Calculated properties

Q: What does PET-MAD-S 1.6 (machine-learned potential) give for La4SbSe2S (space group #69)?
A: The ΔEf is -2.09 eV per atom.